compound  symmetry  case  method  volume [Å^3/atom]
InGaN2  Cm  -0.5% uniaxial strain along [010]  GFN1-xTB (tight binding)  15